{"compound": "Co2Fe3", "space_group": "Fmmm", "method": "r²SCAN", "mean atomic volume [Å³ per atom]": 11.4}